DFT results

We ran PBEsol on CaRhN (space group P42/mmc, No. 131) and found that its frequency of the lowest Γ-point optical mode (negative values denote imaginary frequencies) is 96.24 1/cm, its index of refraction n for 193 nm light is 1.533 and its extinction coefficient κ (λ = 193 nm) is 1.257.

We ran PBEsol on Na3VTe4 (space group I-43m, No. 217) and found that its frequency of the lowest Γ-point optical mode (negative values denote imaginary frequencies) is 54.90 1/cm.